Calculated properties

| Crystal | Space group | System | Theory | Remark | Sm spin moment [μB] | observed |
|---|---|---|---|---|---|---|
| rock-salt samarium monosulphide | - | 4f states included as valence states | BLYP | - | 5.69 | - |
| α-samarium metal | No. 166 | - | DFT-r2SCAN | 4f moments left out | 0.22 | ordered moment 0.1 μB (rhombohedral, for Sm) |